Calculations on ordered Mg<sub>0.75</sub>Zn<sub>0.25</sub>O (No. 221) with derived from a search for surface states (r2SCAN) yield a surface band gap as a percentage of the bulk gap at the semi-local level of 74 %.
Calculations on NaMg4P3 (R-3m) with r²SCAN yield a calculated density of 2.08 g cm⁻³, an energy above the convex hull of competing phases of 35 meV/atom and a cohesive energy (E<sub>coh</sub>) of 3.04 eV per atom.
With r²SCAN, we obtain for Al<sub>2</sub>InP<sub>3</sub> (3 3 -1) (No. 9) a surface formation energy of 0.93 J m-2.
With r2SCAN+rVV10, we obtain for Hg2Sb2O7 (Fd-3m) a bulk modulus K of 183 GPa.